Compound  Space group  Method  Shear elastic modulus [GPa]  Elastic modulus [GPa]
Ba₃Ge₂N₂  P2₁/m, #11  r2SCAN  23  60
Ga₃Pd₄Sm₂  C2/m, #12  r2SCAN  22  61